First-principles data

With DFT-r2SCAN, we obtain for Zn₃CuLa₂ [Pmm2] a formation energy from the elements of -0.32 eV per atom.

With DFT-r2SCAN, we obtain for CrNiCe₂S₅ [Cmc2₁] a formation energy from the elements of -1.63 eV per atom.

Calculations on Zn₂Ti₂Sc [C2/m] with DFT-r2SCAN yield a formation energy from the elements of -0.21 eV per atom.

With r2SCAN+rVV10, we obtain for Zr₂BaSe₄ [Cmcm] a formation energy from the elements of -1.77 eV per atom.

Calculations on Te₃Se [C2/m] with r2SCAN+rVV10 yield a formation energy from the elements of 0.08 eV per atom.

With DFT-r2SCAN, we obtain for Ba₅Ge₂N₆ [C2/c] a formation energy from the elements of -0.71 eV per atom.

With DFT-r2SCAN, we obtain for K6O(SO4)2 [Fm-3m] a formation energy from the elements of -1.87 eV per atom.

With r2SCAN+rVV10, we obtain for SrLaCu2 [R3m] a formation energy from the elements of -0.05 eV per atom.

With r2SCAN+rVV10, we obtain for C₁₆H₁₇NO₃S₂ [P1̄] a formation energy from the elements of -0.17 eV per atom.

With r2SCAN+rVV10, we obtain for Cs2KGaI4 [P2/m] a formation energy from the elements of -1.35 eV per atom.

With r2SCAN+rVV10, we obtain for Cs2Sr3Br8 [C2/m] a formation energy from the elements of -2.27 eV per atom.

Calculations on NiCeRbF₆ [P3̄1c] with r2SCAN+U yield a formation energy from the elements of -3.33 eV per atom.

Calculations on IrCoTi₂As₂ [Pm] with DFT-r2SCAN yield a formation energy from the elements of -0.89 eV per atom.

Calculations on La4NiBr5 [Immm] with r2SCAN+rVV10 yield a formation energy from the elements of -1.64 eV per atom.

With DFT-r2SCAN, we obtain for PbGa₅Ba₅ [P6̄m2] a formation energy from the elements of -0.60 eV per atom.

Calculations on Mn₆SrO₁₁ [Cmc2₁] with r2SCAN+U yield a formation energy from the elements of -2.13 eV per atom.